Simulation summary

## reaction [Co(C3H4N2)2(H2O)4]²⁺ ⇌ [Co(C3H4N2)2(OH)(H2O)2]⁺ + H2O + H⁺ in aqueous solution, ligand, in any protonation state: imidazole
PBE0-D3(BJ)/SMD//B3LYP-D4 with 12 explicit outer waters results
remark: the same calculation in ωB97M-V/SMD missed its lab check; the method's mean absolute error on like measurements is 2.2 log units
pKa at 25 °C: 6.0